DFT (PBE) predicts that A15 PtTi3 (under uniaxial strain of +3% in the [111] direction, other dimensions fixed) has an average DOS within approximately ±0.2 eV of the Fermi level of 1.278 states/eV per atom, a strain energy of 8.810 meV atom⁻¹ and a longitudinal stress in uniaxial tension (+) or compression (−) of 6.249 GPa.
DFT (PBE) gives intermetallic Fe2Ir3PdNi2 (space group Pmm2) (remark: not the ground state; doubtful) an average DOS within approximately ±0.2 eV of the Fermi level of 1.017 states/eV per atom.
DFT (PBE) predicts that Mn2Zn2SeTe3 (space group P3m1) (constrained to the Cd2Mn2SeTe3 lattice) has an average DOS within approximately ±0.2 eV of the Fermi level of 0.289 states/eV per atom, a spin polarization around the Fermi energy of -15.95 % and a max. atomic spin moment ms of 4.290 μ_B.
r²SCAN+rVV10 predicts that CsCl-type LiAu (space group Pm-3m) (+4.5% shear strain between [001] and [110]) has an average DOS within approximately ±0.2 eV of the Fermi level of 0.227 states/eV per atom, a strain energy of 4.830 meV atom⁻¹ and a shearing stress of 2.241 GPa.
DFT (LDA) predicts that intermetallic MnFe3 (space group Pm-3m) (remark: doubtful) has an average DOS within approximately ±0.2 eV of the Fermi level of 1.075 states/eV per atom, an average band velocity magnitude at EF of 2.323 10⁵ m/s, a spin polarization around the Fermi energy of -43.01 % and a max. atomic spin moment ms of 3.007 μ_B.
PBEsol+D3 predicts that intermetallic SrMg2Al (space group P4/mmm) (constrained to the SrMg2Tl lattice) has an average DOS within approximately ±0.2 eV of the Fermi level of 0.561 states/eV per atom and an average band velocity magnitude at EF of 6.432 10⁵ m/s.
DFT (PBEsol) gives CoCu3 (space group I4/mmm) an average DOS within approximately ±0.2 eV of the Fermi level of 1.202 states/eV per atom, an average band velocity magnitude at EF of 1.855 10⁵ m/s, a spin polarization around the Fermi energy of -74.34 %, a max. atomic spin moment ms of 1.333 μ_B, a ħω_p (directional average) of 5.425 eV and an in-plane Drude plasma frequency of 5.214 eV.
DFT (PBE) predicts that alpha-manganese monotelluride (space group P63/mmc) (ε_[1-100] = +0.5%, uniaxial) (remark: doubtful) has an average DOS within approximately ±0.2 eV of the Fermi level of 0.167 states/eV per atom.
DFT (r2SCAN) predicts that Cs2AuGaI6 (cesium gold gallium iodide) (space group P4/mmm) (remark: doubtful) has an average DOS within approximately ±0.2 eV of the Fermi level of 0.116 states/eV per atom.
DFT (PBEsol) predicts that Mo2Ta3N5 (space group R-3m) (at 20 GPa) (remark: doubtful) has an average DOS within approximately ±0.2 eV of the Fermi level of 0.480 states/eV per atom.
DFT (r2SCAN) predicts that AgLiCuS2 (silver lithium copper sulfide) (space group I-4m2) (P = 2 GPa) has an average DOS within approximately ±0.2 eV of the Fermi level of 0.542 states/eV per atom.
PBEsol+D3(BJ) gives zinc monoxide (space group P4/nmm) (remark: doubtful) an average DOS within approximately ±0.2 eV of the Fermi level of 0.058 states/eV per atom.
DFT (PBEsol) predicts that IrPtSi2 (space group Pmm2) has an average DOS within approximately ±0.2 eV of the Fermi level of 0.381 states/eV per atom and an average band velocity magnitude at EF of 4.970 10⁵ m/s.
DFT (PBEsol) gives GeTi3C3Sn (space group Pm) (remark: doubtful) an average DOS within approximately ±0.2 eV of the Fermi level of 0.223 states/eV per atom.
DFT (PBE) predicts that B20 nickel monosilicide (space group P213) ((001)-plane biaxial strain: -0.8%) has an average DOS within approximately ±0.2 eV of the Fermi level of 0.340 states/eV per atom, a strain energy of 1.005 meV atom⁻¹ and an average of the two in-plane principal stresses (tension taken as positive) of -1.405 GPa.
PBE+D3(BJ) predicts that As3Se2S (space group P-3m1) (P = 10 GPa) has an average DOS within approximately ±0.2 eV of the Fermi level of 0.455 states/eV per atom.